NbRhGe (F-43m) | SevenNet-l3i5+D3(BJ) (machine-learned potential) | bulk modulus 181 GPa
Hf2Au3 (P4/nmm) | DFT-r2SCAN (remark: without LO-TO splitting) | top optical phonon 166 cm-1
dilanthanum triselenide (La2Se3) (C2/c) | GW (G0W0@r²SCAN) | calculated band gap 3.1 eV; vs experiment: La2Se3 (I-43d): band gap = 2.3 eV
Ta2V2CN3 (Pmm2) | DFT-PBEsol | bulk modulus 332 GPa
CdZn4O5 (C2/m) | DFT-r2SCAN | energy of formation -1.4 eV/atom
AlIn3N2PAs (P1), -2% uniaxial strain along [001] | DFT-r2SCAN | calculated band gap 0.5 eV
InGaPAs (Pmm2), -1.2% uniaxial strain along [001] | PBEsol on HSE06 bands + spin-orbit coupling | electron mobility at 300 K (mean over directions) 4184 cm²/(V s) | electron mobility at 300 K (along the stress) 4440 cm²/(V s) | electron mobility at 300 K (across the stress, on average) 4055 cm²/(V s) | hole mobility at 300 K (mean over directions) 385.7 cm²/(V s) | hole mobility at 300 K (along the stress) 275.2 cm²/(V s) | hole mobility at 300 K (across the stress, on average) 440.9 cm²/(V s)
Ag3CuAu2Sn2 (Amm2), on the lattice of Ag3CuNi2Sn2 | DFT-HSE06 | density of states within about 0.2 eV of the Fermi level 0.204 states/eV per atom
gallium mononitride (GaN), +2.25% shear strain between [11-20] and [1-100] | HISS | calculated smallest direct gap 3.982 eV; vs experiment: unstrained GaN (2H, P63mc): band gap = 3.39 eV (300 K)
Ca3CuAl3Sn2 (P-62m) | DFT-r2SCAN | density 4.087 g/cm³ | mean distance to the nearest neighbour 2.855 Å | lattice constant a 7.266 Å | lattice constant c 4.463 Å | mean distance from the Cu site to its 9 nearest neighbours 2.819 Å
rutile titanium(IV) oxide (P42/mnm) | GFN1-xTB (tight binding) (remark: without LO-TO splitting) | top optical phonon 669 cm-1; vs experiment: highest zone-centre phonon = 826 cm⁻¹ (rutile, Raman-active B2g mode)
Li2MgCdBiSb (Pmm2) | DFT-r2SCAN | mean electron mass 0.07 m_e
TiRhPt (P63/mmc) | DFT-PBEsol | density of states within about 0.2 eV of the Fermi level 0.720 states/eV per atom | shear modulus (Hill average) 71.94 GPa | Young's modulus (Hill average) 196.2 GPa | elastic constant C11 383.1 GPa | elastic constant C12 202.2 GPa | elastic constant C13 147.3 GPa
MgGa2GeN4 (I-42m) | DFT-HSE06 | calculated smallest direct gap 3.440 eV
Sc3ZrSn2 (P-4m2) | DFT-HSE06 | density of states within about 0.2 eV of the Fermi level 0.662 states/eV per atom
Sc3InN4 (I4/mmm), at 3 GPa | DFT-PBEsol | calculated smallest direct gap 0.617 eV
Ga5AsSb4 (I-4m2) | DFT-r2SCAN (remark: without LO-TO splitting) | top optical phonon 244 cm-1
NbVO5 (Ama2), +3.6% biaxial strain in the (001) plane | DFT-PBEsol | energy relative to the unstrained cell 8.726 meV/atom | mean in-plane stress, positive in tension 2.016 GPa
RbNaI2O6 (Pm) | DFT-PBEsol | hole mass (harmonic mean over directions) 0.436 m_e
Co4NiPtGa6 (I4/mmm), at 5 GPa | r²SCAN+SOC | density of states within about 0.4 eV of the Fermi level 0.365 states/eV per atom
AlGa3Se8 (P1) | PET-OMat-S+D3(BJ) (machine-learned potential) | shear modulus (Hill average) 13.65 GPa | Young's modulus (Hill average) 34.19 GPa | highest zone-centre vibration of the computed cell 406.8 cm⁻¹ | energy of mixing from GaSe2 and AlSe2 in the P-1 structure 0.423 meV/atom | Poisson's ratio (Hill average) 0.253
Ta2O5 (Pmmn) | DFT-r2SCAN (remark: without LO-TO splitting) | top optical phonon 1005 cm-1
gallium orthovanadate (GaVO4) (I-4), at 2 GPa | DFT-HSE06 (remark: doubtful: two programs disagree under PBEsol) | lattice constant a 5.083 Å | lattice constant c 8.028 Å
Ca3SeC3 (P-6m2), -2.25% uniaxial strain along [0001] | DFT-HSE06 | lattice constant a 4.090 Å | lattice constant c 9.033 Å | density 2.985 g/cm³ | mean distance to the nearest neighbour 2.114 Å | shortest distance from Se to its first shell of neighbours 2.944 Å | longest distance from Se to its first shell of neighbours 2.944 Å